DFT results

Crystal  Space group  Functional  Remark  Highest Γ-point phonon frequency [cm⁻¹]
Mg3ZnO4  Pmmm  PBE  without LO-TO splitting  554